1. Si(111) covered by 1 ML H (one per top Si atom), etch step (*Si)2SiF2 + HF(g) + H2O(g) → (*Si)SiF3 + *SiH + H2O(g) (HF breaking the Si-Si back bond, with H2O as the proton's relay; once the site has reacted with 1 HF), 1.15 nm² cell: transition-state theory on ωB97M-V//r²SCAN+rVV10 (remark: r2SCAN+rVV10 missed its lab check on barriers; a lower path may exist) log10 of the first-order rate constant in s⁻¹ for reaction of the adsorbed reactant at 25 °C -14.8, log10 of the first-order rate constant in s⁻¹ for reaction of the adsorbed reactant at 250 °C -3.9, log10 of the first-order rate constant in s⁻¹ for reaction of the adsorbed reactant at 600 °C 1.8
2. amorphous SiOCN with 11% H (modelled as Si40O40N18C10H14), one Ar atom, at one cell's bottleneck, in a ring of 9 Si, 6 N and 3 O atoms, centred 1.59 Å from the nearest atom of the undisturbed glass, closest contact Ar to H 2.31 Å: PBE0-D3(BJ) on r²SCAN+rVV10 geometries (remark: not checked against measurements; the glass is a bond-switching model) ETS − E_gas for permeation (TS: highest point of the easiest path through the glass, gas: free-gas reference state) 1.00 eV, Ea for diffusion (highest transition state on the easiest route through the glass vs. the most stable site) 1.27 eV
3. amorphous HfO2, one He atom, at one cell's lowest site, centred 2.31 Å from the nearest atom of the undisturbed glass, closest contact He to O 2.39 Å: r²SCAN+rVV10 (remark: not checked against measurements; a learned potential made the glass) insertion energy (from the gas phase, negative when bound) 0.21 eV, ZPE term in the dissolution energy 0.05 eV
4. hydrogenated a-Si containing 10 atomic percent hydrogen (represented by H12Si108), reaction Si-Si + H2 → Si-H + H-Si of one molecule with one Si-Si bond, at one 2.43 Å bond picked for a low product, with the attacked Si bonded to 4 Si, and the leaving Si to 4 Si at angles of 62°, 91° and 119° to the bond: transition-state theory on r²SCAN+rVV10 (remark: not checked against measurements; a learned potential made the glass; some cells of the glass have a lower form; the highest of 2 saddles; a higher saddle may lie on the way; no tunnelling or back reaction) log10(r/s⁻¹) for the per-bond rate r at 400 °C and an equilibrium gas pressure of 1 bar -3.4, log10(r/s⁻¹) for the per-bond rate r at 900 °C and an equilibrium gas pressure of 1 bar 1.1
5. low-density non-crystalline InGaZnO4 (mass density 5.53 g/cm³), In atom (bonded to 5 O and 1 H; to 6 O without the defect; 1.92 Å from the defect) at an O vacancy holding two H (charge 0; as two H on metals; the missing O was bonded to 4 In; nearest metals In at 2.1 Å, In at 2.3 Å, In at 2.3 Å, In at 2.5 Å and Zn at 3.5 Å): LAK on r²SCAN geometries (remark: such values missed their lab check, which had only other elements; a learned potential made the glass; the structure isn't a minimum in HSE06) quadrupole coupling constant C_Q of ¹¹⁵In 139 MHz
6. the intermediate in the aqueous cleavage of the Si-O bond of Si(OH)F2-OSiH3 (a cluster model of SiO2) by HF2⁻, no further explicit waters, etchant at 1 mol/L, associative path; at this point: adduct: ωB97M-V/SMD//B3LYP-D4 WBI of the Si–O bond to the leaving group 0.68, q_IAO(central Si) 2.01 e, IAO charge on the leaving O -1.03 e
7. 180° domain wall parallel to (11-20) in GaP (wurtzite, P6_3mc), the armchair inversion boundary, at -3% biaxial strain across the polar axis: GGA-PBEsol (remark: not checked against measurements) areal energy density of the domain wall 338.9 mJ/m², Ea for one-step motion of the whole domain wall, per unit area 332.5 mJ/m², polarization change across the domain wall 201.2 μC cm⁻²
8. amorphous 1:4:1 indium-gallium-zinc oxide, O atom (bonded to 1 In and 2 Ga; 3.22 Å from the defect) at interstitial H (charge +1; as a hydroxyl; nearest metals Ga at 2.4 Å, Ga at 2.5 Å, Ga at 2.6 Å, Ga at 2.6 Å and In at 2.7 Å): r²SCAN (remark: not checked against measurements; a learned potential made the glass; without the cell's charged background, about 0.2 eV higher per unit of positive charge; with the core hole its sign may differ) initial-state chemical shift of the O 1s binding energy from its mean in the defect-free film 0.38 eV, initial-state O 1s core-level binding energy shift relative to the same atom in the defect-free structure 0.09 eV
9. HfZrO4 in #7, Co replacing Hf (Co_Hf), an ordered alloy, in its lowest form at each charge: DD-r²SCAN (remark: the supercell may bias an open shell's anisotropy; not checked against measurements) minimum eigenvalue of the elastic dipole tensor P(q = -3), electron chemical potential at the VBM (positive for a defect that expands the host) 2.0 eV, intermediate principal value of the elastic dipole tensor (positive = expansive) for charge state -3, Fermi level at the VBM 10.9 eV, most positive principal value of the elastic dipole tensor for charge state -3, Fermi level pinned at the VBM (positive for an expansive defect) 14.5 eV
10. acetic acid adsorbed on bare Ge(100), with buckled dimers (p(2×2)), coverage 0.78 per nm², intact: RPA@PBEsol//r²SCAN+rVV10 (remark: this method missed its lab check) electronic adsorption energy ΔE_ads, exothermic negative -0.73 eV
11. the gas-phase dissociation SiF(NMe2)3 → Si(NMe2)3 + F: ωB97M-V//ωB97X-D3(BJ) (remark: not checked against measurements) BDE(0 K) 7.08 eV
12. aqueous GeH(SiH3)(OH)-SiH3 + HF2⁻ reaction (Ge–Si cleavage, SiGe cluster model), 3 further explicit waters, etchant at 1 mol/L, an alternative to the lowest path found, direct path with no adduct: LC-ωPBE-D3(BJ)/SMD//B3LYP-D4 (remark: this method missed its lab check; ωB97M-V's barriers for Ge and SiGe are far above those from measured etch rates) effective activation Gibbs energy at 25 °C (maximum rise above the lowest preceding minimum, reactants included) 160.2 kJ mol⁻¹
13. amorphous oxide of In and Ga in the atomic ratio 1:2, O atom (bonded to 2 In and 2 Ga; 3.41 Å from the defect) at an O vacancy (charge 0; the missing O was bonded to 1 In and 2 Ga; nearest metals Ga at 1.6 Å, Ga at 1.8 Å, In at 2.2 Å, Ga at 3.2 Å and Ga at 3.5 Å): LAK on r²SCAN geometries (remark: such values missed their lab check; a learned potential made the glass) ¹⁷O NMR quadrupolar coupling parameter C_Q 1.15 MHz
14. TiO2 with a rutile-type crystal structure, (001) film strained 25% of the way to the lattice of RuO2, space group P42/mnm, the ideal rutile cell's axes a ≤ b: PBEsol on r²SCAN+rVV10 geometries (remark: not checked against measurements) a-axis Born effective charge averaged over the Ti atoms 6.36 e, mean Born effective charge Z*bb of Ti 6.36 e, avg. Ti Born effective charge (BEC, cc component) 7.61 e, a-axis Born effective charge averaged over the O atoms -3.18 e, mean Born effective charge Z*bb of O -3.18 e, avg. O Born effective charge (BEC, cc component) -3.81 e
15. Hf0.5Zr0.5O2 with the monoclinic P21/c structure, Lu acceptors on 6.25% of the cation sublattice, O-site vacancies (1.56%) providing charge compensation, stress-free, one quasi-random Hf15Zr15Lu2O63 cell: r²SCAN+rVV10 density ρ 8.034 g/cm3, effective polar phonon frequency 345 cm⁻¹
16. amorphous SiO2 with 4.1 OH per nm², reaction O-[C5H15N2Si]* + Ru(EtCp)2 → O-Ru(EtCp)* + [C5H15N2Si]EtCp (Ru(EtCp)2 = bis(ethylcyclopentadienyl)ruthenium) at a full inhibitor layer of tris(dimethylamino)(methyl)silane (bound by SiMe(NMe2)3 + H* → SiC5H15N2* + C2H7N; 1.4 per nm²), 1.45 nm² cell: optB88-vdW//r²SCAN+rVV10 (remark: not checked against measurements; from a constrained structure, not a true saddle; one patch of a glass that a learned potential made; the slab has a lower form) apparent activation energy relative to the separated reactants 3.58 eV, activation energy from the adsorbed state 4.74 eV
17. wurtzite GaN with Ge on 12.5% of the cation sites and compensating vacancies on 4.17% of the cation sites, stress-free, one quasi-random Ga40Ge6N48 cell, lowest unconstrained path found for polarization reversal in 48 formula units: r²SCAN+rVV10 volume per cation site (TS) 22.97 Å3, c/a at the transition state 1.642, theoretical VBM–CBM gap (at the transition state) 1.24 eV
18. beta-Si3N4 (0001) surface, 6.0 NH2/nm² + 6.0 NH/nm², reaction N-H* + HfBr4 → N-HfBr3* + HBr (first ligand exchange), 1.50 nm² cell: ωB97M-V//r²SCAN+rVV10 (remark: r2SCAN+rVV10 missed its lab check on barriers; a lower path may exist) TS energy vs. separated reactants -0.48 eV, Eb,rev from an intermediate state 0.76 eV
19. amorphous 2:1:2 indium-gallium-zinc oxide, In atom (neighbours O at 2.12, 2.14, 2.20 and 2.38 Å; H at 1.74 Å; nearest metal Zn at 3.10 Å; 1.74 Å from the defect) at an O vacancy holding one H (charge -1; as H on metal; the missing O was bonded to 3 In; nearest metals In at 2.1 Å, In at 2.1 Å, In at 2.2 Å, Ga at 3.3 Å and In at 3.3 Å): HSE06 ΔSCF on r²SCAN geometries (remark: not checked against measurements; a learned potential made the glass; metals trap two of the electrons, and in HSE06 such forms are almost never as stable as charge +1; without the cell's charged background, about 0.2 eV higher per unit of positive charge) ΔBE(In 3d) relative to the In mean in the defect-free film -0.12 eV
20. reactant complex (RC) of CH3CH2OH(g) + cyclo[OSiH2OSiH2OSiH2OSiH2](g) → CH3CH2OSiH2OSiH2OSiH2OSiH2OH(g), singlet; second reactant: a molecular model of a siloxane ring of four Si; surface modeled: silica: PW6B95-D3(BJ)//ωB97X-D3(BJ) (remark: not checked against measurements) enthalpy at 298 K with respect to the infinitely separated reactants -33.4 kJ mol⁻¹
21. Sr3Ge2N2 in #11, r2SCAN structure, axes b < a < c: r²SCAN vF (Fermi-surface average) 5.47 ×10⁵ m/s
22. the reaction Mo(NH3)(CO)* → Mo(CO)* + NH3* on Mo/N-terminated β-Mo2N(001): rev-vdW-DF2 breaking Mo-N bond distance at the TS 3.16 Å, magnitude of the TS imaginary frequency with the slab atoms held fixed 167 cm⁻¹, transition-state net Bader charge of the adsorbate -0.45 e, E_ZPE(TS) − E_ZPE(IS) -0.10 eV
23. rhombohedral MoS2, Cl replacing S (Cl_S), on the 3a site with 3 Mo neighbours at a mean 2.40 Å: DD-RSH-CAM (remark: unreliable, as a larger cell changes the relaxation energy greatly; this method missed its lab check on levels) mean phonon energy ħω for hole capture at q = 0 31 meV
24. gaseous Co(OH), name: hydroxocobalt: ωB97M-V without VV10//ωB97X-D3(BJ) (remark: spin-contaminated) μ_tot 3.33 D
25. ruthenium atom replacing selenium in a free-standing 2H-WSe2 monolayer: r²SCAN+rVV10 (remark: such values missed their lab check) (0/+) donor level above the valence band 0.13 eV, (0/+) donor level below the conduction band 1.58 eV, defect level ε(+1/0) with respect to the vacuum level -5.22 eV, (-/0) acceptor level above the valence band 1.54 eV, (-/0) acceptor level below the conduction band 0.16 eV, defect level ε(0/-1) with respect to the vacuum level -3.80 eV
26. the aqueous cleavage of the Si-O bond of Si(OSiH3)2F-OSiH3 (a cluster model of SiO2) by H2PO4⁻, 3 further explicit waters, etchant at 1 mol/L, associative path: ωB97M-V/C-PCM//B3LYP-D4 (remark: this method missed its lab check; in ωB97M-V/SMD it lies below a neighboring minimum, so is no barrier from that side) free energy of the Si–O bond-forming transition state TS1 relative to the isolated reactants at 25 °C 32.2 kJ mol⁻¹
27. the aqueous cleavage of the Si-O bond of Si(OH)3-OSn(OH)3 (a cluster model of a silicate of Sn) by water (helped by H3PO4), 3 further explicit waters, etchant at 1 mol/L, associative path: LC-ωPBE-D3(BJ)/SMD//B3LYP-D4 (remark: this method missed its lab check; includes the metal's uptake of water; the metal may hold too few waters; forms with a further bridge, which can be much lower, were left out) ΔG(isolated reactants → Si–O cleavage TS4) at 25 °C 10.4 kJ mol⁻¹, Gibbs free energy of the product complex relative to the separated reactants at 25 °C -54.9 kJ mol⁻¹
28. a regular O atom near the interface of amorphous Al2O3 on amorphous InGaZn4O7, 0.7 Å into the amorphous Al2O3 from interface 1, total charge +1, reaction: O-H → H on another O, sought towards the channel's middle: HSE06 + transition-state theory with a kT/h prefactor (remark: one path at one site in one model; not checked against measurements) log10 kr (s⁻¹, ZPE-corrected, T = 125 °C) 10.2, log10 kr (s⁻¹, ZPE-corrected, T = 400 °C) 11.5
29. a-In2O3:H_i, mean over sites: DD-PBE0 (remark: a learned potential made the glass; not checked against measurements; some of its traps are shallow in r2SCAN, and may ionise in a larger cell) (-/+) transition level below the conduction band -0.84 eV, depth of the ε(+1/-1) transition level below the CBM, after any downhill hop at each charge -0.84 eV
30. polar orthorhombic (Pca21) ZrO2 with Ce on 6.25% of the cation sites, clamped to the polar phase's (111) plane at +2% biaxial strain, in its own lowest orientation, one quasi-random Zr30Ce2O64 cell: HSE06 on r²SCAN+rVV10 geometries (remark: not checked against measurements) theoretical VBM–CBM gap (counting any defect levels) 3.90 eV
31. AlN in #186, PKA on the N sublattice, wurtzite structure, bonded to 4 Al, 192-atom cell at 0 K, kicked about 3° off [0001], 69° from pointing at a bonded neighbour, on a line that passes 0.2 Å from the Al atom 3.1 Å ahead, one trajectory after a recoil of 74 eV: PBEsol on r²SCAN geometries (remark: not checked against measurements) stored energy E_stored of the displacement damage after structural relaxation 8.81 eV
32. H-covered Si(001)-2×1, with one Sn atom just under the site, reaction H* + H* → H2(g) (recombinative desorption) at the two atoms of one dimer (Si-H and Si-H), 2.36 nm² cell: HSE06-D3(BJ)//r²SCAN+rVV10 (remark: not checked against measurements) reaction energy ΔEr to the isolated products 2.13 eV, ΔE_rxn (adsorbed products, before desorption) 2.05 eV, E_des of the gaseous product 0.08 eV